We ran r²SCAN with HSE06 band edges on Si on B's site in Li4CaB10O16(OH)4 [Pnc2] (site 2b at 0.5 0 0.97, in the growth that favours it most) and found that its formation energy at the VBM for charge state +1 is -2.02 eV.